reaction ScCl* → Sc* + Cl* on Al/Sc-terminated Al3Sc(111) precovered with 12.1 N per nm², A = 1.16 nm² by rev-vdW-DF2 (remark: the layer has a lower arrangement that the search missed; the barrier may be too high, as the path starts above the reactants' lowest state; the surface itself rearranges; the layer rearranges into a higher form than its reference, and a lower one may exist; may include a further rebuilding of the surface) -> Sc-Cl distance in the transition state (breaking bond) 4.09 Å, magnitude of the transition state's imaginary frequency (rigid slab) 53 cm-1, zero-point correction to the forward barrier -0.01 eV